DFT results

r²SCAN gives AlAsPSc (R3m, No. 160) (-0.5% (11-20) biaxial strain) a static dielectric constant of 11.3.
r²SCAN predicts that Ba4O3F2 (C2/m) (remark: doubtful: two programs disagree under PBEsol) has an electron effective mass of 0.58 m_e.